crystal & space group & case & theory & remark & result \\
\hline
Li$_{2}$MgSe$_{4}$Sn$_{2}$ & No. 160 & - & HSE06 hybrid DFT & - & calculated least direct gap 0.79 eV \\
LuPdIn & P-62m & - & r2SCAN meta-GGA & - & density 10.58 g/cm³; energy above competing phases -29 meV/atom; cohesive energy 4.47 eV/atom; states at Fermi level 0.70 per eV per atom \\
Sc$_{2}$Si$_{4}$V$_{3}$ & No. 62 & - & r2SCAN meta-GGA & - & magnetic moment 0.00 μB/atom \\
AlO$_{32}$Ti$_{15}$ & No. 8 & - & r2SCAN+U & - & formation energy -3.24 eV/atom \\
Al$_{2}$AsInSe$_{4}$Zn & No. 1 & - & r2SCAN+rVV10 & - & density 4.64 g/cm³; energy above competing phases 28 meV/atom; cohesive energy 3.67 eV/atom \\
CaGe$_{3}$La & No. 63 & (111) facet & r2SCAN meta-GGA & - & surface energy 0.63 J/m2 \\
C$_{5}$CaMg$_{2}$Mn$_{2}$N$_{10}$ & No. 2 & - & r2SCAN+rVV10 & or more & electron mass in the heaviest direction 50 mₑ; hole mass in the heaviest direction 50 mₑ \\
AlAsSi$_{2}$Te$_{6}$ & No. 146 & - & r2SCAN meta-GGA & - & volume 30.7 Å³/atom \\